Simulation summary

La2Rh4AgAs3 in C222, Pt substituting for Rh (site 2 of 3), 1 in 12 by optB88-vdW => density of states within about 0.4 eV of the Fermi level 0.591 states/eV per atom
GePb2SSn2Te4 in No. 44 by r2SCAN (remark: doubtful) => electron effective mass 0.17 electron masses
As5Ga4In2P in No. 8, neutral vacancy on the Ga sublattice (site 3 of 4), 36-atom cell by r2SCAN => mean outward shift of the defect site's first shell of neighbours -0.147 Å, largest shift of a host atom 0.165 Å
HfCoSi in P4/nmm, (100) surface, 11.1 Å film by BEEF-vdW => work function 4.2 eV